Simulation summary

Within r²SCAN on HSE06 geometries, a N–Ta defect pair (N$_{\mathrm{O}}$–Ta$_{\mathrm{Hf}}$) in baddeleyite-type HfO$_{2}$ (charge -1, spin 1/2, on the O site with 4 Hf at a mean 2.20 Å, about C1 symmetry, nucleus: Ta with 6 O at 2.05 to 2.24 Å and 1 N at 2.12 Å, part of the defect and with the most spin) (remark: transition-metal guests' couplings missed their lab check; the orbital term is left out, and may be large; the isotropic part lacks core polarization; in a test radical the isotropic part was over 25% off the all-electron value) is found to have a dipolar hyperfine coupling constant of ¹⁸¹Ta (T in A∥ = a$_{iso}$ + 2T) of -51.7 MHz.